Calculated properties

ferroelectric lithium tantalate in R3c was studied in r²SCAN+rVV10, where its G-modulus equals 95 GPa and its Young's modulus (Y) equals 233 GPa. Measurements on it find a shear modulus of 92.02 GPa (trigonal, 298 K, Hill average of single-crystal elastic constants) and a Young's modulus of 200 GPa (approximate value).